Simulation summary

Within r²SCAN+rVV10 with HSE06 band edges, Rh(111) on YAlO3(001) (orthorhombic perovskite structure) is found to have an electron barrier of 3.83 eV.

Within r²SCAN with HSE06 band edges, ytterbium deposited on silicon(001) is found to have an electron barrier of 0.08 eV and a hole barrier of 1.04 eV. Measurements on Yb on Si (amorphous) find a Schottky barrier for holes of 0.97 eV (film, hydrogenated a-Si:H, slightly B-doped p-type, approximate value, diode quality factor 1.32).

Within r²SCAN with HSE06 band edges, Er₃Si₅ deposited on silicon(111), with interfacial In (remark: this method failed its lab check; 4f levels left out) is found to have an electron barrier of 0.65 eV and a hole barrier of 0.47 eV.

the Be₀.₅Hf₀.₅O₁.₂₉N₀.₁₄/4H-SiC insulator-semiconductor interface was studied in r²SCAN with hybrid band edges (remark: a learned potential made the glass; this method failed a lab check: barrier for electrons), where its electron barrier equals 0.90 eV.

Within r²SCAN with HSE06 band edges, YGa₂ deposited on zinc oxide (000-1) (remark: this method failed its lab check) is found to have an electron barrier of -0.02 eV and a hole barrier of 2.52 eV.

Within r²SCAN+rVV10 with HSE06 band edges, the tetragonal VNi₃(001)/cubic cadmium sulfide (110) interface (remark: this method failed a lab check: a barrier's change between two metals on one substrate) is found to have an electron barrier of -0.09 eV and a hole barrier of 2.20 eV.

Within r²SCAN+rVV10 with HSE06 band edges, the orthorhombic CaAg(010)/trigonal lanthanum oxysulfide (0001) interface (remark: this method failed a lab check: a barrier's change between two metals on one substrate) is found to have an electron barrier of 0.44 eV and a hole barrier of 3.64 eV.

NbGa₃ deposited on β-Ga₂O₃(100) was studied in r²SCAN with HSE06 band edges (remark: this method failed its lab check), where its electron barrier equals 0.72 eV and its hole barrier equals 3.46 eV.

YPd₃ deposited on diamond(111) was studied in r²SCAN with HSE06 band edges (remark: this method failed its lab check), where its electron barrier equals 4.20 eV and its hole barrier equals 1.10 eV.

palladium(111) on germanium dioxide (110) (rutile type) was studied in r²SCAN+rVV10 with HSE06 band edges, where its electron barrier equals 0.91 eV.

Within DFT-r2SCAN, germanium replacing silicon at the interface between WSi₂(110) and Si(111) (1.95×10¹⁴/cm²) (remark: an idealized interface; this method failed its lab check) is found to have an electron barrier of 0.30 eV and a hole barrier of 0.48 eV.

Within r²SCAN with hybrid band edges, the Ca₀.₆Ga₀.₄O₁.₂/1L-MoS₂ insulator-semiconductor interface (remark: a learned potential made the glass; this method failed its lab check) is found to have an electron barrier of 2.631 eV and a hole barrier of 0.701 eV.

CuS2 on SiGe(110) was studied in r²SCAN with HSE06 band edges (remark: this method failed its lab check), where its electron barrier equals 0.34 eV and its hole barrier equals 0.70 eV.

Within r²SCAN+rVV10 with HSE06 band edges, Pm-3m PdCu3(100) on F-43m ZnSe(100) (remark: this method failed a lab check: a barrier's change between two metals on one substrate) is found to have an electron barrier of 1.41 eV and a hole barrier of 0.93 eV.

Within r²SCAN+rVV10 with HSE06 band edges, the Cu3Au-type PaIr₃(100)/L-Mg₂NF(001) interface (remark: this method failed a lab check: a barrier's change between two metals on one substrate) is found to have an electron barrier of 2.17 eV and a hole barrier of 1.50 eV.

amorphous Ga0.6Ba0.4O1.3 on 4H-SiC was studied in r²SCAN with hybrid band edges (remark: a learned potential made the glass; this method failed a lab check: barrier for electrons), where its electron barrier equals -0.139 eV.

Within r²SCAN+rVV10 with HSE06 band edges, the cubic LaZn(110)/double perovskite tricalcium tungstate (001) interface (remark: this method failed a lab check: a barrier's change between two metals on one substrate) is found to have an electron barrier of 0.56 eV and a hole barrier of 4.06 eV.

Within r²SCAN with HSE06 band edges, Lu₃Si₅ deposited on cadmium selenide (0001) (remark: this method failed a lab check: a barrier's change between two contacts on one III–V crystal; this method failed a lab check: a barrier's change between two nitrides or other such compounds on Si or Ge) is found to have an electron barrier of 0.17 eV and a hole barrier of 1.25 eV.

Within r²SCAN+rVV10 with HSE06 band edges, the tetragonal molybdenum dioxide (101)/hexagonal indium nitride (10-10) interface (remark: this method failed a lab check: a barrier's change between two metals on one substrate) is found to have an electron barrier of -0.74 eV and a hole barrier of 1.43 eV.

Fm-3m YSb(100) on P63/mmc SrAgP(10-14) was studied in r²SCAN+rVV10 with HSE06 band edges (remark: this method failed a lab check: a barrier's change between two metals on one substrate), where its electron barrier equals 0.99 eV and its hole barrier equals -0.04 eV.

Within r²SCAN with HSE06 band edges, cobalt disilicide deposited on InAlP₂(001) (remark: this method failed a lab check: a barrier's change between two contacts on one III–V crystal; this method failed a lab check: a barrier's change between two nitrides or other such compounds on Si or Ge) is found to have an electron barrier of 1.19 eV and a hole barrier of 1.05 eV.

Within r²SCAN+rVV10 with HSE06 band edges, P21/c MoO2(010) on R-3m Ba3V2O8(0001) (remark: this method failed a lab check: a barrier's change between two metals on one substrate) is found to have an electron barrier of 4.53 eV and a hole barrier of 0.81 eV.

Within r²SCAN+rVV10 with HSE06 band edges, the rhombohedral trinickel diselenide (10-11)/hexagonal cadmium sulfide (10-10) interface (remark: this method failed a lab check: a barrier's change between two metals on one substrate) is found to have an electron barrier of 0.61 eV and a hole barrier of 1.58 eV.

monolayer SnO on Sb(0001) was studied in r²SCAN+rVV10 with HSE06 band edges (remark: this method failed a lab check: a barrier's change between two contacts, against spectra), where its electron barrier equals 1.777 eV and its hole barrier equals 2.211 eV.

the vanadium disulfide/1L-GeSe contact was studied in r²SCAN+rVV10 with HSE06 band edges (remark: this method failed a lab check: a barrier's change between two contacts, against spectra), where its electron barrier equals 1.747 eV and its hole barrier equals 0.123 eV.

ScCu deposited on zinc telluride (110) was studied in r²SCAN with HSE06 band edges (remark: this method failed its lab check), where its electron barrier equals 0.72 eV and its hole barrier equals 1.24 eV.

Within r²SCAN+rVV10 with HSE06 band edges, the rock-salt terbium arsenide (100)/brownmillerite barium indate (100) interface (remark: this method failed a lab check: a barrier's change between two metals on one substrate; 4f levels left out) is found to have an electron barrier of 1.59 eV and a hole barrier of 0.59 eV.

monolayer WSi2N4 on NiSi2(110) was studied in r²SCAN+rVV10 with HSE06 band edges (remark: this method failed a lab check: a barrier's change between two contacts, against spectra), where its electron barrier equals 1.561 eV and its hole barrier equals 1.134 eV.

Within r²SCAN with HSE06 band edges, beryllium deposited on c-BN(110) (remark: this method failed its lab check) is found to have an electron barrier of 2.94 eV and a hole barrier of 2.84 eV.

Nb5Si3 on Si(001), with segregated S was studied in r²SCAN with HSE06 band edges (remark: this method failed its lab check), where its electron barrier equals 0.38 eV and its hole barrier equals 0.74 eV.

Within r²SCAN+rVV10 with HSE06 band edges, the fluorite-type nickel disilicide (111)/hexagonal boron nitride (0001) interface (remark: this method failed a lab check: a barrier's change between two metals on one substrate) is found to have an electron barrier of 3.17 eV and a hole barrier of 2.35 eV.

Within r²SCAN with HSE06 band edges, diiron phosphide deposited on zinc oxide (0001) (remark: this method failed its lab check) is found to have an electron barrier of 0.26 eV and a hole barrier of 2.23 eV.